a-InGaZnO₄ cooled at a rate of 270 × 10¹² K/s, O atom (neighbours Zn at 1.90 Å (which has 4 O), Zn at 1.98 Å (4 O), Zn at 2.01 Å (4 O), Zn at 2.04 Å (4 O); 2.97 Å from the defect) at an O vacancy holding one H (charge +1; as H on metal; the missing O was bonded to 2 In and 2 Zn; nearest metals In at 1.9 Å, In at 2.4 Å, Zn at 2.8 Å, Zn at 2.8 Å and Zn at 3.0 Å) | LAK ΔSCF on r2SCAN geometries (remark: not checked against measurements; a learned potential made the glass; without the cell's charged background, about 0.2 eV higher per unit of positive charge) | O 1s XPS binding energy shift vs. the mean over O atoms in the defect-free film: 0.74 eV
(0001) face of alpha-quartz SiO₂ bearing 9.7 geminal silanols per square nanometer, etch step (*O)2SiF2 + PF5(g) → (*O)SiF3 + *OPF4 (PF5 breaking the Si-O back bond), simulation cell of 1.44 nm² | r2SCAN+rVV10 (remark: charges from the smooth valence density) | net Bader charge on the atoms originating from the gas at the transition state: -0.15 e | net Bader charge on the atoms originating from the gas, with the products adsorbed: -0.15 e